DFT results

formula; space group; system; theory; remark; result
cubic Ra2LuMoO6; Fm-3m, No. 225; V_{Lu}⁰, 40-atom supercell, elemental reference states; r2SCAN; -; defect formation energy 5.13 eV
orthorhombic Fe14GaGe; Cmmm, No. 65; V_{Fe}⁰ (site 1 of 6), 32-atom supercell, elemental reference states; r²SCAN+rVV10; -; defect formation energy 2.18 eV
tetragonal Rh8Cu; I4/mmm, No. 139; -; r²SCAN+D3(BJ); -; DOS near E_F (about ±0.2 eV) 1.601 states/eV per atom
hexagonal TiPdGe(11-20) slab; P63mc, No. 186; slab thickness = 8.4 Å; WC; doubtful: it includes the strain energy of another functional's geometry; specific surface energy 1.95 J m-2
cubic V6IrGa; Pm-3, No. 200; Vac_{V}⁰, 32-atom simulation cell; HSE06; -; DOS near E_F (about ±0.4 eV) 0.644 states/eV per atom
rhombohedral ScBi3S6; R-3, No. 148; -; r2SCAN; -; E_f -0.85 eV atom⁻¹
Ge5Se6; C2/m; S substituting for Se (site 1 of 2), 5.56% S; PBEsol; -; DOS near E_F (about ±0.4 eV) 0.409 states/eV per atom
monoclinic Ni5O8; C2/m, No. 12; -; HSE06; "not the ground state; doubtful: it includes the strain energy of another functional's geometry"; E_f -0.93 eV atom⁻¹
hexagonal MgCuP(10-10) slab; P63mc, No. 186; slab thickness = 10.2 Å; r2SCAN; -; specific surface energy 1.04 J m-2
cubic Lu4Rh7Ge6; Im-3m, No. 229; Lu_{i}⁰, 34-atom simulation cell; PBEsol; -; DOS near E_F (about ±0.4 eV) 0.353 states/eV per atom
monoclinic Sr3LaPt8; Cm, No. 8; -; r2SCAN; -; "cell length a 9.589 Å; cell length b 5.536 Å; cell parameter along the c axis 9.557 Å"
hexagonal Ca2Cu3Ge; P63/mmc, No. 194; V_{Ge}⁰, 36-atom simulation cell; r2SCAN; -; DOS near E_F (about ±0.4 eV) 0.411 states/eV per atom